DFT results

According to MACE-MPA-0+D3(BJ) (machine-learned potential), monoclinic Sr2BiTaO6 (P2_1/c) has an energy of formation of -2.69 eV per atom.

At the GGA-PBEsol level, tetragonal RuNi3CuAl5 (P4mm) shows an energy of formation of -0.60 eV per atom.

According to GGA-PBE, CoAg (P-6m2) has an energy of formation of 0.49 eV per atom.

At the GGA-PBEsol level, rhombohedral YSbTeSe (R3m) shows an energy of formation of -0.67 eV per atom.